Computed values

[r2SCAN] A15 V3Pd in Pm-3n, Fe substituting for Pd, 25% Fe: DOS near E_F (about ±0.4 eV) = 1.066 states/eV per atom
[PBEsol] cubic LaMnAl3 intermetallic in Pm-3m, No. 221: DOS near E_F (about ±0.4 eV) = 0.376 states/eV per atom
[r2SCAN] hexagonal zirconium tungsten nitride (ZrWN2) in P-6m2, No. 187 (remark: doubtful): DOS near E_F (about ±0.4 eV) = 0.364 states/eV per atom
[AM05] SrCr2P2 in I4/mmm: DOS near E_F (about ±0.4 eV) = 0.699 states/eV per atom, maximum site-projected spin moment = 1.292 μ_B
[PBEsol] hexagonal vanadium gallium carbide (V2GaC) in P63/mmc, No. 194, gallium-site cobalt (Co_Ga), 1-in-8 replacement: DOS near E_F (about ±0.4 eV) = 0.586 states/eV per atom, degree of spin polarisation around E_F = -3.00 %, net μ_spin per cell = 1.089 μ_B, maximum site-projected spin moment = 1.170 μ_B
[HSE06] tetragonal zirconium tantalum niobium silicide (Zr4TaNbSi4) in P4/m, No. 83: DOS near E_F (about ±0.4 eV) = 0.347 states/eV per atom
[SOGGA11] FeAl in Imma, neutral Al vacancy, 36-atom cell: DOS near E_F (about ±0.4 eV) = 0.952 states/eV per atom, degree of spin polarisation around E_F = -19.56 %, net μ_spin per cell = 28.77 μ_B, maximum site-projected spin moment = 1.970 μ_B
[PBEsol] rhombohedral hafnium titanium aluminum carbide (Hf2Ti3Al2C3) in R-3m, No. 166, titanium-site scandium (Sc_Ti) (3-fold site), 1-in-12 replacement: DOS near E_F (about ±0.4 eV) = 0.354 states/eV per atom
[r2SCAN] GdFe5 in P6/mmm: DOS near E_F (about ±0.4 eV) = 0.781 states/eV per atom, degree of spin polarisation around E_F = -50.25 %, maximum site-projected spin moment = 7.110 μ_B
[rMS-RPBEl] hexagonal palladium boride (Pd7B3) in P63mc, No. 186: DOS near E_F (about ±0.4 eV) = 0.341 states/eV per atom
[r2SCAN] La2YPt4Ga3 in C222, neutral Pt vacancy (site 3 of 3), 30-atom cell: DOS near E_F (about ±0.4 eV) = 0.652 states/eV per atom
[OFR2] tetragonal Ta3Au intermetallic in P4/mmm, No. 123, neutral gold vacancy (V_Au), 32-atom simulation cell: DOS near E_F (about ±0.4 eV) = 0.892 states/eV per atom
[BEEF-vdW] Zr7Te in Fm-3m: DOS near E_F (about ±0.4 eV) = 1.220 states/eV per atom
[AM05] tetragonal TaPdZn2 intermetallic in P4/mmm, No. 123, neutral palladium-on-tantalum antisite (Pd_Ta), 32-atom simulation cell: DOS near E_F (about ±0.4 eV) = 0.484 states/eV per atom
[PBEsol+SOC] Hg2PoTe in P4/mmm: DOS near E_F (about ±0.4 eV) = 0.520 states/eV per atom
[PBEsol] monoclinic Fe4RuCo4Ni intermetallic in Pm, No. 6: DOS near E_F (about ±0.4 eV) = 0.993 states/eV per atom, degree of spin polarisation around E_F = -26.05 %, maximum site-projected spin moment = 2.714 μ_B
[HSE06] tetragonal Sc5RuNi2 intermetallic in I4/mcm, No. 140, neutral boron at an interstitial site (B_i), 32-atom simulation cell: DOS near E_F (about ±0.4 eV) = 0.592 states/eV per atom
[PBEsol] Nb7AlB6 in P-1, close pair: DOS near E_F (about ±0.4 eV) = 0.267 states/eV per atom, pair association energy (negative favors association) = -0.149 eV
[r2SCAN] monoclinic Rh4Ge3Si in Pm, No. 6, germanium-site arsenic (As_Ge) (site 3 of 3), 1-in-12 replacement: DOS near E_F (about ±0.4 eV) = 0.409 states/eV per atom
[PBEsol] Ti2Cr2CN3 in R-3m: DOS near E_F (about ±0.4 eV) = 0.689 states/eV per atom, degree of spin polarisation around E_F = 36.56 %, maximum site-projected spin moment = 1.403 μ_B
[HSE06] GeSbTe3, As substituting for Ge in a sheet, 25% As (remark: doubtful): DOS near E_F (about ±0.4 eV) = 0.360 states/eV per atom
[PBEsol] orthorhombic scandium iridium oxide (Sc3IrO) in Cmcm, No. 63, oxygen-site sulfur (S_O), 1-in-6 replacement: DOS near E_F (about ±0.4 eV) = 0.766 states/eV per atom
[r2SCAN] cubic MnFe15 intermetallic in Pm-3m, No. 221, neutral iron vacancy (V_Fe) (site 1 of 4), 32-atom simulation cell: DOS near E_F (about ±0.4 eV) = 0.745 states/eV per atom, degree of spin polarisation around E_F = -61.10 %, net μ_spin per cell = 84.45 μ_B, maximum site-projected spin moment = 3.479 μ_B
[HSE06] monoclinic Nb11AsTe4 in Cm, No. 8: DOS near E_F (about ±0.4 eV) = 0.437 states/eV per atom